Computed values

According to transition-state theory on optB88-vdW//r²SCAN+rVV10 (no better than guessing on published processes), the initial uptake of tetrakis(dimethylamido)hafnium after the inhibitor bis(dimethylamino)dimethylsilane (100 Pa; a full layer wherever it stays) on clean Ru(0001) surface versus an a-HfO2 surface with 6.7 OH groups per nm² (at 10 Pa precursor) (remark: r2SCAN+rVV10 missed its lab check on sticking probabilities; first steps on ideal surfaces, not a film's selectivity; one patch of a glass that a learned potential made; the limits are for a further step that takes 1 s or no time; this approach missed its lab check on selectivity; uptake on HfO2 is rough; uptake on Ru(0001) may be too high) has a lower bound on log10(r_uptake on Ru(0001) / r_uptake on HfO2) at 150 °C of -8.7, a lower bound on log10(r_uptake on Ru(0001) / r_uptake on HfO2) at 250 °C of -6.9, a lower bound on log10(r_uptake on Ru(0001) / r_uptake on HfO2) at 350 °C of -5.7, an upper bound of log_10(r_Ru(0001)/r_HfO2), r = uptake rate, at 150 °C of -1.7, an upper bound of log_10(r_Ru(0001)/r_HfO2), r = uptake rate, at 250 °C of -1.2 and an upper bound of log_10(r_Ru(0001)/r_HfO2), r = uptake rate, at 350 °C of -0.8.